Formula, Space group, System, Theory, Remark, Result
m-HfO2, -, "rhodium substitutional on hafnium (RhHf), charge +2, spin 3/2, about C1 symmetry, nucleus: O with 1 Rh at 1.90 Å and 2 Hf at 2.13 Å, 1.9 Å from the atom with the most spin", HSE06, "a lower, rearranged state exists", isotropic ¹⁷O hyperfine constant A_iso -4.40 MHz; uniaxial hyperfine constant b of the oxygen-17 nucleus (A∥ = a + 2b) -7.82 MHz; electric quadrupole interaction constant eQV_zz/h of O-17 -6.40 MHz; asymmetry parameter η 0.11; site spin magnetisation (Voronoi-cell integration) 0.116 electrons; Ns↑ − Ns↓ in the atom's PAW sphere 0.002 electrons
monoclinic ZrO2, -, "pair made of a tantalum substitutional on zirconium and a magnesium substitutional on zirconium (TaZr–MgZr), charge -2, spin 1/2, about C1 symmetry, nucleus: O with 3 Zr at 2.13 to 2.27 Å and 1 Ta at 2.19 Å, 2.19 Å from the atom with the most spin", HSE06, -, isotropic ¹⁷O hyperfine constant A_iso 0.68 MHz; uniaxial hyperfine constant b of the oxygen-17 nucleus (A∥ = a + 2b) -3.85 MHz; electric quadrupole interaction constant eQV_zz/h of O-17 -1.05 MHz; asymmetry parameter η 0.87; site spin magnetisation (Voronoi-cell integration) 0.040 electrons; p-orbital spin population in the atom's PAW sphere 0.008 electrons
alpha-Al2O3, #167, "pair made of a lanthanum substitutional on aluminum and a hafnium substitutional on aluminum (LaAl–HfAl), charge 0, spin 1/2, about C3 symmetry, nucleus: O with 3 Al at 1.84 to 1.98 Å and 1 Hf at 2.06 Å, 2.06 Å from the atom with the most spin, mean of 3 alike", HSE06, -, isotropic ¹⁷O hyperfine constant A_iso 1.13 MHz; uniaxial hyperfine constant b of the oxygen-17 nucleus (A∥ = a + 2b) -2.54 MHz; electric quadrupole interaction constant eQV_zz/h of O-17 2.58 MHz; asymmetry parameter η 0.86; site spin magnetisation (Voronoi-cell integration) 0.032 electrons; p-orbital spin population in the atom's PAW sphere 0.006 electrons